We ran r²SCAN on hexagonal indium carbide (InC) (P63/mmc) and found that its volume is 16.3 Å³ per atom.
When orthorhombic Fe2Pt3Ni3 intermetallic (Cmmm) (at a pressure of 5 GPa) is calculated with PBE, the longest distance from Ni to its first shell of neighbours is 2.777 Å and the change in volume is -2.268 %.